Calculated properties

formula & space group & case & theory & remark & result \\
\hline
MgCd₃Zn₂Se₆ & P3m1 & - & HSEsol & - & calculated smallest valence-to-conduction band gap at the same k-point 1.705 eV \\
Ta₂NbSnS₈ & Pmm2 & - & HSE06+D3(BJ) & - & formation energy per atom -0.95 eV atom⁻¹ \\
Rh₂PdZn₃ & P4/mmm & biaxial ε_∥ = +1%, (100) plane & PET-OMat-S (machine-learned potential) & - & softest optical mode frequency at q = 0 (negative if unstable) 95.61 cm-1 \\
CdMg₅S₅Se & P3m1 & - & optB86b-vdW & - & m_e* 0.26 m₀ \\
Ga₅N₄Sb & I4̄m2 & - & GGA-PBEsol & - & volume per atom 14.3 Å3/atom \\
ordered CdS₀.₇₅Se₀.₂₅ & I4/mmm & under uniaxial strain of +1% in the [100] direction & r2SCAN-L & - & strain energy E_s 0.441 meV atom⁻¹; stress along the uniaxial loading direction (positive for tension) 0.965 GPa \\
CsNbO3 & P4mm & on the lattice of TlNbO3 & GGA-PBEsol & doubtful: it relaxed to a cell whose proportions differ from the given one's by over 8% & calculated energy gap 1.70 eV \\
InGaSe₂I₂ & Cm & biaxial ε_∥ = +1.5%, (010) plane & r2SCAN+D3(BJ) & - & distance from In to its farthest first-shell neighbor 2.691 Å; strain perpendicular to the (010) plane -0.359 % \\
IrPd₂Zn & I4/mmm & - & GGA-PBEsol & without LO-TO splitting & highest Γ-point phonon frequency 217 cm-1 \\
Hf₂AlSi₂ & Immm & biaxial ε_∥ = +0.8%, (010) plane & DFT-LDA & - & electronic DOS in a window of about ±0.2 eV centered on the Fermi energy 0.416 states/eV per atom \\
Nb₅Hf & C2/m & - & GGA-PBEsol & - & volume per atom 18.1 Å3/atom \\
Ta₂TiC₃ & Immm & - & HSE06 hybrid DFT & - & calculated energy gap 0.00 eV \\